Simulation summary

Q: What does HISS give for Nb3Ta (Cmcm)?
A: The density of states within about 0.2 eV of the Fermi level is 1.034 states/eV per atom.

Task: estimate the HSE06+D3(BJ) result for Au3F2S (Immm) (+1.6% axial strain in the [100] direction).
Answer: density of states within about 0.2 eV of the Fermi level 0.164 states/eV per atom, energy relative to the unstrained cell 1.049 meV/atom and uniaxial stress, positive in tension 1.283 GPa

Q: What does DFT-PBEsol give for Hf3Pt2Ru2Sb4Ti (C2)?
A: The longitudinal speed of sound in a polycrystal is 4.633 km/s, the transverse speed of sound in a polycrystal is 2.407 km/s and the elastic Debye temperature is 294.4 K.

Q: What does MACE-MPA-0 (machine-learned potential) give for O3Sr2Zn (Immm)?
A: The bulk modulus is 95 GPa.

Q: What does DFT-r2SCAN give for AgK2O4Sb (I-4) (remark: without LO-TO splitting)?
A: The highest zone-center phonon frequency is 699 cm-1.

Q: What does DFT-r2SCAN give for C2MoN2Ru2W5 (C2)?
A: The volume is 12.1 Å³/atom.

Q: What does DFT (LDA) give for AlCOY (P63mc) (remark: doubtful: it includes the strain energy of another functional's geometry)?
A: The formation energy is -1.83 eV/atom.

Task: estimate the mBJ result for AlIn2NP2 (Cm) (remark: doubtful).
Answer: hole mass (harmonic mean over directions) 0.626 m_e